Computed values

MnMo2V6 (C2/m), (001) slab, 12.6 Å film; MS1; near-Fermi-level density of states (DOS, window half-width ≈ 0.2 eV): 1.041 states/eV per atom
Ba2LaRhO6 (Fm-3m); DFT-PBEsol; near-Fermi-level density of states (DOS, window half-width ≈ 0.2 eV): 0.385 states/eV per atom; spin polarisation of the electronic states near the Fermi level: -84.93 %; G_H: 45.01 GPa; VRH-averaged elastic modulus E: 121.6 GPa; second-order elastic constant C11: 273.2 GPa; second-order elastic constant C12: 66.75 GPa
NiRh3 (Pmmm), (110) slab, 8.6 Å film; DFT-r2SCAN; near-Fermi-level density of states (DOS, window half-width ≈ 0.2 eV): 1.715 states/eV per atom
1T-TiSSe (P3m1), 2D sheet, 2 layers; r²SCAN+D3(BJ); near-Fermi-level density of states (DOS, window half-width ≈ 0.2 eV): 0.195 states/eV per atom
Ni2Ga2Al, (11-20) film, about 8 Å thick (on the ordered crystal's own axes), with In for the outermost Al; DFT-PBEsol; near-Fermi-level density of states (DOS, window half-width ≈ 0.2 eV): 0.437 states/eV per atom
SnAu5Y6 (Cmmm), (010) slab, 22.8 Å film; DFT-PBEsol; near-Fermi-level density of states (DOS, window half-width ≈ 0.2 eV): 0.689 states/eV per atom
CrHfP (P-62m), (10-10) slab, 22.7 Å film; DFT-r2SCAN; near-Fermi-level density of states (DOS, window half-width ≈ 0.2 eV): 0.455 states/eV per atom; spin polarisation of the electronic states near the Fermi level: -50.94 %; largest atomic spin magnetic moment: 2.844 μ_B
Bi2GaBa7O2 (I4/mmm), (001) slab, 14.4 Å film; DFT-r2SCAN; near-Fermi-level density of states (DOS, window half-width ≈ 0.2 eV): 0.600 states/eV per atom
Al3CuAg3 (I4mm), (110) slab, 4.2 Å film; vdW-DF-cx (remark: doubtful); near-Fermi-level density of states (DOS, window half-width ≈ 0.2 eV): 0.319 states/eV per atom
Sn2Zn2Ca (I4/mmm), (100) slab, 9.0 Å film; OFR2; near-Fermi-level density of states (DOS, window half-width ≈ 0.2 eV): 0.398 states/eV per atom
In6Ni4La (I-42m), (001) slab, 9.5 Å film; HISS; near-Fermi-level density of states (DOS, window half-width ≈ 0.2 eV): 0.546 states/eV per atom
Ni3Ba (P63/mmc), (10-10) slab, 10.6 Å film; DFT-PBEsol; near-Fermi-level density of states (DOS, window half-width ≈ 0.2 eV): 1.237 states/eV per atom
Ba3Au2Ge4, (001) film, about 9 Å thick (on the ordered crystal's own axes), with Sr for the outermost Ba; TM; near-Fermi-level density of states (DOS, window half-width ≈ 0.2 eV): 0.704 states/eV per atom
Pt2CuIn4 (R-3m), (10-11) surface, 7.4 Å film; DFT (LDA); near-Fermi-level density of states (DOS, window half-width ≈ 0.2 eV): 0.428 states/eV per atom
PdBaSi3 (I4mm), (100) slab, 4.4 Å film; DFT-PBEsol; near-Fermi-level density of states (DOS, window half-width ≈ 0.2 eV): 0.551 states/eV per atom
AlCuPt, (110)-cut slab, about 8 Å thick, with Ag for the outermost Cu; DFT-r2SCAN; near-Fermi-level density of states (DOS, window half-width ≈ 0.2 eV): 0.404 states/eV per atom
PtFe2Ta (I-4m2), (100) slab, 5.6 Å film; optB88-vdW; near-Fermi-level density of states (DOS, window half-width ≈ 0.2 eV): 1.172 states/eV per atom; spin polarisation of the electronic states near the Fermi level: -43.19 %; largest atomic spin magnetic moment: 2.772 μ_B
ordered MgIn0.8Al0.2 (P4/mmm); MS-PBEl; near-Fermi-level density of states (DOS, window half-width ≈ 0.2 eV): 0.364 states/eV per atom
Pt2Ca (P63/mmc), (10-10) slab, 9.3 Å film; DFT-PBEsol; near-Fermi-level density of states (DOS, window half-width ≈ 0.2 eV): 0.754 states/eV per atom
AlAuNb (P-6m2), (11-20) slab, 13.1 Å film; DFT-r2SCAN; near-Fermi-level density of states (DOS, window half-width ≈ 0.2 eV): 0.548 states/eV per atom
Sn2Au2PdSb2 (C2/m), (110) slab, 11.8 Å film; DFT-PBEsol; near-Fermi-level density of states (DOS, window half-width ≈ 0.2 eV): 0.384 states/eV per atom
Au6MgBa2Si (R-3m), (11-20) slab, 6.7 Å film; DFT-r2SCAN (remark: doubtful); near-Fermi-level density of states (DOS, window half-width ≈ 0.2 eV): 0.224 states/eV per atom
ZnPt2Rh, (100)-cut slab, about 8 Å thick ({110} on the underlying tetragonal axes); DFT-r2SCAN; near-Fermi-level density of states (DOS, window half-width ≈ 0.2 eV): 0.850 states/eV per atom; spin polarisation of the electronic states near the Fermi level: 6.69 %; largest atomic spin magnetic moment: 0.429 μ_B
V2Pd3 (Cmcm); r²SCAN+rVV10; near-Fermi-level density of states (DOS, window half-width ≈ 0.2 eV): 1.241 states/eV per atom